DFT results

compound; space group; case; theory; result
Pd2Te; P63/mmc; -; DFT (r2SCAN); "density of electronic states g(E) within roughly 0.4 eV on either side of the Fermi level 0.522 states/eV per atom; G_Hill 27.50 GPa; Young's modulus (Voigt–Reuss–Hill average) 76.59 GPa; stiffness matrix element C11 144.9 GPa; stiffness matrix element C12 112.8 GPa; stiffness matrix element C13 101.7 GPa"
FeWP2; P63/mmc; -; DFT (PBEsol); density of electronic states g(E) within roughly 0.4 eV on either side of the Fermi level 0.702 states/eV per atom
RuCoCuAl; P4mm; -; DFT (r2SCAN); "density of electronic states g(E) within roughly 0.4 eV on either side of the Fermi level 0.781 states/eV per atom; spin polarization around the Fermi energy -58.35 %; largest atomic spin magnetic moment 1.402 μB"
Ti₂AgAu; P2/m; 4 + 4 superlattice; HISS; "density of electronic states g(E) within roughly 0.4 eV on either side of the Fermi level 0.450 states/eV per atom; spin polarization around the Fermi energy -6.16 %; largest atomic spin magnetic moment 1.576 μB"
BeCu2SiSe4; Amm2; -; SCAN; density of electronic states g(E) within roughly 0.4 eV on either side of the Fermi level 0.159 states/eV per atom
Ti₂Ir₂SiGe; P6̄m2; -; r2SCAN+SOC; density of electronic states g(E) within roughly 0.4 eV on either side of the Fermi level 0.623 states/eV per atom
LaCePt8; P4/mmm; 1 + 1 superlattice; HSE03; density of electronic states g(E) within roughly 0.4 eV on either side of the Fermi level 0.828 states/eV per atom
D022 NbAl₃; -; -; hybrid DFT (HSE06); density of electronic states g(E) within roughly 0.4 eV on either side of the Fermi level 0.130 states/eV per atom
YbNiPtAs₂; P4/mmm; 2 + 2 superlattice; hybrid DFT (HSE06); density of electronic states g(E) within roughly 0.4 eV on either side of the Fermi level 0.382 states/eV per atom
PdPtZn₂O₄; R3̄m; 1 + 1 superlattice; MS-B86bl; density of electronic states g(E) within roughly 0.4 eV on either side of the Fermi level 0.600 states/eV per atom
ZrSe; Cmcm; -; AM05; density of electronic states g(E) within roughly 0.4 eV on either side of the Fermi level 0.408 states/eV per atom
Sc₂Ru₃Co; R3̄m; -; DFT (PBEsol); "density of electronic states g(E) within roughly 0.4 eV on either side of the Fermi level 1.043 states/eV per atom; spin polarization around the Fermi energy -15.48 %; largest atomic spin magnetic moment 0.623 μB"
MoWIrPt₅; Amm2; 1 + 1 superlattice; DFT (PBEsol); density of electronic states g(E) within roughly 0.4 eV on either side of the Fermi level 0.812 states/eV per atom
A15 Ta₃Au; -; -; hybrid DFT (HSE06); density of electronic states g(E) within roughly 0.4 eV on either side of the Fermi level 0.909 states/eV per atom
C49 TiSi2; Cmcm; -; LAK; density of electronic states g(E) within roughly 0.4 eV on either side of the Fermi level 0.258 states/eV per atom
ScNbCN; P-6m2; 2 + 2 superlattice; DFT (LDA); density of electronic states g(E) within roughly 0.4 eV on either side of the Fermi level 0.362 states/eV per atom
Ni2PdPtSi2; P4mm; 1 + 1 superlattice; DFT (PBEsol); density of electronic states g(E) within roughly 0.4 eV on either side of the Fermi level 0.201 states/eV per atom
BaAu₂Al₂; P4/nmm; -; DFT (r2SCAN); density of electronic states g(E) within roughly 0.4 eV on either side of the Fermi level 0.544 states/eV per atom
Ta₆FeRu; Amm2; 1 + 1 superlattice; hybrid DFT (HSE06); density of electronic states g(E) within roughly 0.4 eV on either side of the Fermi level 0.500 states/eV per atom
Pd5Pt5Ru2; Pmmm; 1 + 1 superlattice; revTPSS; density of electronic states g(E) within roughly 0.4 eV on either side of the Fermi level 1.492 states/eV per atom
Cu₂AgIn; Pmmn; -; DFT (r2SCAN); density of electronic states g(E) within roughly 0.4 eV on either side of the Fermi level 0.268 states/eV per atom
hexagonal TiB₂; -; -; HSE12s; density of electronic states g(E) within roughly 0.4 eV on either side of the Fermi level 0.116 states/eV per atom
AuCuCoSn; Pmmm; -; OFR2; density of electronic states g(E) within roughly 0.4 eV on either side of the Fermi level 0.616 states/eV per atom
In₂Al₂N₃As; P3m1; -; MS2; density of electronic states g(E) within roughly 0.4 eV on either side of the Fermi level 0.073 states/eV per atom